Simulation summary

According to DFT (LDA), Sc₆MnBi₂ (P6̄2m, no. 189) (remark: doubtful: it includes the strain energy of another functional's geometry) has a heat of formation of -0.46 eV per atom.